When Si: the Si(001) surface with 1 C, 1 O and 2 H added, structure 39c75f is calculated with r²SCAN, the energy from the start is -4.63 eV.
We ran r²SCAN on rhombohedral Pd<sub>5</sub>Ga<sub>7</sub> intermetallic (R-3m, No. 166) and found that its volume is 15.9 Å³/atom.
When orthorhombic HfNF (Pbcm, No. 57) is calculated with r²SCAN, the net magnetic moment is 0.00 μB/atom.
We ran r²SCAN on trigonal SrHgCdF<sub>6</sub> (strontium mercury cadmium fluoride) (P3m1, No. 156) and found that its formation energy is -2.77 eV/atom.
When SrLaAl4 (Pmma) is calculated with r²SCAN, the formation energy is -0.38 eV/atom.
When a (211) slab of tetragonal Y<sub>2</sub>Rh intermetallic (I4/mcm, No. 140) is calculated with PBE, the work function is 2.88 eV.
We ran VASP (PBE) on a doped Al<sub>2</sub>Ga<sub>2</sub>As<sub>3</sub>P layer (d = 1.15 µm, N = 1·10¹⁵ cm⁻³) and found that its breakdown voltage is 44.0 V, its log10 of the tunnelling current at breakdown is -15.4 A/cm² and its electrons' ionisation threshold is 2.55 eV.
When tetragonal ThZrSb (thorium zirconium antimonide) (I4/mmm, No. 139) is calculated with r2SCAN+rVV10, the density is 9.18 g/cm³, the energy above competing phases is -48 meV/atom, the cohesive energy is 5.84 eV/atom and the states at Fermi level is 0.72 per eV per atom.